Simulation summary

[optB86b-vdW] orthorhombic strontium bromoiodide (Pnma): density = 4.96 g/cm³, energy above competing phases = -32 meV/atom
[r²SCAN] ScF3 (Pm-3m): density = 2.57 g/cm³, energy above competing phases = -4213 meV/atom [observed: density 2.5 g/cm³]